Calculations on the (110) face of CaCuO₂ (calcium copper oxide) (Cmmm, orthorhombic) (18.9 Å thick film) with DFT (PBEsol) yield a work function Φ of 5.80 eV. With DFT (PBEsol), we obtain for the (11-20) face of ZrAuIn intermetallic (P6₃/mmc, hexagonal) (9.6 Å thick film) a work function Φ of 4.33 eV. With DFT-LDA, we obtain for the (11-20) face of Ni₂CuAl₄ intermetallic (R-3m, rhombohedral) (10.1 Å thick film) a work function Φ of 4.73 eV. Calculations on the (100) face of Ir₄Ni intermetallic (I4/m, tetragonal) (6.0 Å thick film) with vdW-DF-cx yield a work function Φ of 5.08 eV. With DFT (r2SCAN), we obtain for the (101) surface of RbCo2Se2 (I4/mmm) (11.0 Å film) (remark: doubtful) a work function Φ of 3.74 eV. Calculations on the (100) surface of InGa3 (I4/mmm) (6.1 Å film) with DFT (r2SCAN) yield a work function Φ of 4.28 eV. With r2SCAN+SOC, we obtain for the (110) face of BaCa₄Zn intermetallic (P4/mmm, tetragonal) (5.4 Å thick film) a work function Φ of 2.61 eV. Calculations on the (010) surface of La3GaSi (P21/m) (9.7 Å film) with HSEsol yield a work function Φ of 3.19 eV.